Simulation summary

We ran HSE on BaPdSnSi2 (I4mm) and found that its atomic volume is 22.3 Å3/atom. We ran GGA-PBEsol on MgCdSi2As4 (I-4) (-1.2% uniaxial strain along [110]) and found that its atomic volume is 23.4 Å3/atom.